Calculated properties

| Formula | Space group | Case | Method | Result |
|---|---|---|---|---|
| rhombohedral AlScO₃ | #161 | - | GW (G0W0@PBE) | theoretical smallest direct gap 7.368 eV |
| PtHfS₂Te₂ | - | sheet, in-plane uniaxial ε = +3%, ⊥ shortest lattice translation, other dimensions kept constant | optB86b-vdW | energy relative to the unstrained cell 3.186 meV/atom; uniaxial stress, positive in tension 0.953 N/m |